Calculated properties

| crystal | symmetry | system | functional | energy of formation [eV] |
|---|---|---|---|---|
| chalcostibite-type CuSbSe2 | - | neutral V(Se), Se-rich | r²SCAN+rVV10 | 1.93 |
| L12 Pt3Zn | Pm-3m | neutral Zn vacancy, Zn-rich | DFT (r2SCAN) | 2.12 |
| RbKBi2O6 | R-3 | neutral O vacancy, O-rich | DFT (r2SCAN) | 1.50 |
| spinel ZnGa2O4 | - | neutral V(O), O-rich | DFT (r2SCAN) | 5.36 |
| Pt2CuZn | I4/mmm | neutral V(Zn), Zn-rich | DFT (r2SCAN) | 2.62 |
| SrNiTeO6 | P312 | neutral V(O), O-rich | r²SCAN+U | 1.72 |
| V2Si2O9 | P-3m1 | neutral v(O), O-rich | DFT (r2SCAN) | 4.11 |
| Sr2GaTaO6 | I4/m | neutral V(O), O-rich | DFT (r2SCAN) | 6.04 |
| VO(AsO4) | P4/n | neutral O vacancy, O-rich | DFT (r2SCAN) | 2.11 |